Within rev-vdW-DF2, the reaction Ir(Me-amd)(CO)2* → Ir(Me-amd)(CO)* + CO* on Ir(111) precovered with 5.6 NH per nm² (1.61 nm² cell, Me-amd: N,N'-dimethylacetamidinate) (remark: the layer has a lower arrangement that the search missed; the saddle has no imaginary mode on a rigid slab; the layer rearranges into a higher form than its reference, and a lower one may exist; the search may have missed a lower arrangement of the layer) is found to have a length of the breaking Ir-C bond in the transition state of 3.29 Å, a q_Bader(ads) at the TS of -0.54 e and a zero-point energy correction to the forward activation energy of -0.04 eV.